Calculated properties

## cyclo[C(CCH$_{2}$)CCCHCH]* ⟶ CH$_{2}$CC(C)CHCHC* on NiSi(111) with mixed Ni/Si termination
harmonic transition-state theory on rev-vdW-DF2 results
remark: this method missed its lab check on barriers; the surface itself rearranges; the barrier may be too low, as DFT didn't follow the whole path; a much lower path may exist
log10 of the forward rate constant in s⁻¹ at 200 °C: -9.0
log10 of the forward rate constant in s⁻¹ at 300 °C: -5.3
log10 of the forward rate constant in s⁻¹ at 400 °C: -2.6
lg(k$_{rev}$/s⁻¹) at 300 °C: 4.0

## Nb in place of one Al atom 2.2 Å below the Al/Ir-terminated IrAl(110) surface
BEEF-vdW on rescaled rev-vdW-DF2 geometries results
remark: the same calculation in rev-vdW-DF2 missed its lab check on pure metals
energy to replace one aluminum atom with niobium using the elemental solids as reservoirs: 1.01 eV
E$_{seg}$ (vs. equivalent site 4.4 Å deep, negative when this site is preferred): -0.64 eV

## the asymmetric 61.9° grain boundary (1 -5 5)/(-7 -1 1) (Σ17) in L12 Al3Li
RPBE results
remark: not checked against measurements; sensitive to the k-points
grain-boundary energy γ$_{GB}$: 0.4 J/m2

## removal of OH from gaseous SnH(OH)3 to leave SnH(OH)2
r2SCAN-D4//ωB97X-D3(BJ) results
remark: not checked against measurements
BDE(0 K): 3.71 eV

## magnesium and tantalum co-doped AlN, hexagonal BN-like polymorph with planarity enforced, 16.7% and 8.33% of cation sites respectively, +3% biaxial strain relative to the wurtzite phase's (0001) plane, one Al$_{36}$Mg$_{8}$Ta$_{4}$N$_{48}$ SQS cell
LDA results
remark: not checked against measurements
film energy relative to the wurtzite-type film: 87.5 meV per formula unit

## interstitial N inside the layer in free-standing monolayer 2H-MoTe2
r2SCAN+rVV10 results
stable charge state at midgap Fermi level: 0.00 e

## bixbyite Y$_{2}$O$_{3}$, N dopant on an O site, ground-state structure at each charge state q
r2SCAN results
remark: the supercell may bias an open shell's anisotropy; not checked against measurements
lower bound over defect orientations of the formation energy change per unit tensile biaxial strain in the (001) plane, charge +2, Fermi level at VBM: -114 meV/%
upper bound over defect orientations of the formation energy change per unit tensile biaxial strain in the (001) plane, charge +2, Fermi level at VBM: 61 meV/%
minimum ∂E$_{form}$/∂ε over orientations, uniaxial tension along [110] with lateral relaxation, charge state +2, Fermi level at E$_{v}$: -54 meV/%
strain coefficient of the formation energy (tension positive) for uniaxial loading along [110] with free lateral relaxation, most positive over orientations, charge +2, Fermi level at E$_{V}$: 53 meV/%

## FE o-phase HfO$_{2}$ (Pca2_1) containing clusters of adjacent substitutional La atoms (12.5% of cations) and compensating O vacancies (3.12% of O sites), at zero stress, Hf$_{28}$La$_{4}$O$_{62}$ supercell without domain walls, tensor axes: 1 long axis, 3 along P (P = 0 in fluorite)
LDA results
remark: not checked against measurements; the polar phase is strongly distorted
C44: 40 GPa
C55: 65 GPa
C66: 95 GPa

## low-density a-InGaZnO$_{4}$ (ρ = 5.24 g/cm³), O atom (bonded to 1 In, 1 Ga and 1 Zn; 3.61 Å from the defect) at an O vacancy (charge +2; the missing O was bonded to 2 In and 2 Zn; nearest metals Zn at 2.3 Å, Zn at 3.1 Å, In at 3.1 Å and In at 3.2 Å)
LAK on r2SCAN geometries results
remark: such values missed their lab check; a learned potential made the glass
nuclear quadrupole coupling constant C_Q of ¹⁷O: -4.55 MHz

## dissociative electron capture by gaseous Ru(C$_{4}$H$_{6}$)(CO)$_{3}$ to form the Ru(C$_{4}$H$_{6}$)(CO)$_{2}$⁻ anion and neutral CO, ligand: butadiene
B2GP-PLYP-D3(BJ)//ωB97X-D3(BJ) results
remark: not checked against measurements
thermodynamic threshold (T = 0 K): 0.52 eV

## OH adsorbed on Hf/N-terminated HfN(100)
optB88-vdW//rev-vdW-DF2 results
remark: the same calculation in rev-vdW-DF2 missed its lab check; the program warned about an electronic state
formation energy relative to H$_{2}$O(g) and H$_{2}$(g): -1.88 eV

## reaction Cu(hfac)(vtms)* → Cu(hfac)* + vtms* on Al-terminated θ-CuAl2(001) precovered with 15.9 Al per nm², 1.83 nm² cell, hfac: hexafluoroacetylacetonate, vtms: vinyltrimethylsilane, SiC5H12
rev-vdW-DF2 results
remark: this method missed its lab check on clean surfaces' barriers; the surface itself rearranges; only an estimate, as no saddle converged; the clean surface's value is doubtful; further bonds break past the saddle; it binds differently on the clean surface
transition-state energy relative to that on the clean surface, both referenced to the gas phase: -0.26 eV